Formula & System & Method & Remark & Result \\
\hline
hydroxylated (0001) surface of wurtzite ZnO with 5.6 bridging OH groups per nm² & surface Zn atom (bonded to 3 O, and to N of the adsorbate; 1.4 Å below the adsorbate-free surface's top heavy atom) beside intact adsorbed pyridine, θ = 0.92 nm⁻² & r²SCAN ΔSCF on r²SCAN+rVV10 geometries & the slab has an unscreened polarization field; the slab's own field lowers the top's lines by roughly 0.2 eV against the substrate's; a bond of the surface opens & Zn 2p3/2 core-level shift with respect to the substrate line 0.32 eV; Zn 2p3/2 initial-state shift vs. the substrate line 0.33 eV \\
GaN(0001), with OH on three in four of the top Ga atoms and H2O on the rest & Zn atom (in C2H5Zn; bonded to C, and to 3 O of the surface) of the adsorbed product of the step O-H* + ZnEt2 → O-ZnEt* + C2H6, coverage 0.95 per nm² & HSE06 ΔSCF on r²SCAN+rVV10 geometries & not checked against measurements; the slab has an unscreened polarization field; the surface is metastable, as it has a lower form; the product may have lower forms & Zn 2p3/2 core-level binding-energy shift relative to Zn with 2 C neighbours in gaseous DEZ -2.39 eV \\